Calculated properties

## Ag1 S3 Ta1 (Cmcm)
GGA-PBE results
density of states within about 0.4 eV of the Fermi level: 0.060 states/eV per atom

## YNbSe4 (P-6m2)
PBE+D3(BJ) results
remark: doubtful
density of states within about 0.4 eV of the Fermi level: 0.831 states/eV per atom

## ordered Ge0.125Si0.875 (R3), substitutional gallium impurity at the germanium site (GaGe), on 1 of 4 sublattice sites
DFT-LDA results
density of states within about 0.4 eV of the Fermi level: 0.138 states/eV per atom

## Nb1 Si2 Zr1 (Pmc2_1)
WC results
density of states within about 0.4 eV of the Fermi level: 0.482 states/eV per atom

## Li4Sr (P63/mmc), neutral Li vacancy (next to 12 Li), 30-atom cell
GGA-PBE results
density of states within about 0.4 eV of the Fermi level: 0.641 states/eV per atom

## C1 Si3 (R-3m), substitutional phosphorus impurity at the silicon site (PSi) (next to 3 C), 16.7% P doping
DFT-LDA results
density of states within about 0.4 eV of the Fermi level: 0.230 states/eV per atom

## ordered Ta0.5Nb0.5WSe3.5Te0.5 (Cm)
PBE+D3(BJ) results
density of states within about 0.4 eV of the Fermi level: 0.458 states/eV per atom
energy of mixing from Nb2W2Se7Te and Ta2W2Se7Te in the Cm structure: 1.492 meV/atom

## Ag1 Au3 In1 (P3m1)
LAK results
density of states within about 0.4 eV of the Fermi level: 0.354 states/eV per atom

## WC-type tantalum arsenide
rev-vdW-DF2 results
density of states within about 0.4 eV of the Fermi level: 0.169 states/eV per atom

## TiWCN (P3m1), Ta substituting for W, 11.1% Ta
GGA-PBE results
density of states within about 0.4 eV of the Fermi level: 0.322 states/eV per atom
spin polarisation near the Fermi level: 8.70 %
net spin moment of the cell: 7.701 μB
largest spin moment on one atom: 0.620 μB

## Ge3 Si1 Sn2 (P3m1), neutral tin vacancy (VSn) (site 2 of 2), cell size N_atoms = 24
rev-vdW-DF2 results
density of states within about 0.4 eV of the Fermi level: 0.284 states/eV per atom

## Ir1 Ru1 (P4/mmm), neutral ruthenium on the iridium site (RuIr), cell size N_atoms = 32
GGA-PBE results
density of states within about 0.4 eV of the Fermi level: 0.971 states/eV per atom

## Fe2Ni2AuCu (Pm), Zn substituting for Au, 16.7% Zn
r²SCAN results
density of states within about 0.4 eV of the Fermi level: 0.763 states/eV per atom
spin polarisation near the Fermi level: -59.63 %
net spin moment of the cell: 43.55 μB
largest spin moment on one atom: 3.035 μB

## Mo1 Re1 S2 Te2 (P3m1)
rSCAN results
density of states within about 0.4 eV of the Fermi level: 0.401 states/eV per atom

## Co1 Ni1 Si2 V2 (P-4m2)
r²SCAN results
remark: doubtful
density of states within about 0.4 eV of the Fermi level: 0.526 states/eV per atom
spin polarisation near the Fermi level: 78.22 %

## AuCu3-type YSn3 (Pm-3m), substitutional hafnium impurity at the yttrium site (HfY), 25% Hf doping
MS2 results
remark: doubtful
density of states within about 0.4 eV of the Fermi level: 0.521 states/eV per atom